First-principles data

According to HSE06 hybrid DFT, Ca_Ga–S_N in wurtzite GaN (P63mc) (charge +1, spin 1/2, about Cs symmetry, nucleus: Ga with 4 N at 1.92 to 1.95 Å, 1.95 Å from the atom with the most spin, mean of 2 alike) (remark: the isotropic part lacks core polarization) has a principal ⁶⁹Ga hyperfine value (smallest in size) of -95.3 MHz, a principal ⁶⁹Ga hyperfine value (middle in size) of -97.8 MHz and a principal ⁶⁹Ga hyperfine value (largest in size) of -99.9 MHz.

According to HSE06 hybrid DFT, Li on Ga's site next to Si on Ga's site in β-Ga2O3 (C2/m) (charge +1, spin 1, on the Ga site with 4 O at a mean 1.84 Å and the Ga site with 4 O at a mean 1.84 Å, about C1 symmetry, nucleus: Ga with 6 O at 1.91 to 2.09 Å, 2.0 Å from the atom with the most spin) (remark: the isotropic part lacks core polarization) has a principal ⁶⁹Ga hyperfine value (smallest in size) of -37.1 MHz, a principal ⁶⁹Ga hyperfine value (middle in size) of -37.4 MHz and a principal ⁶⁹Ga hyperfine value (largest in size) of -38.2 MHz.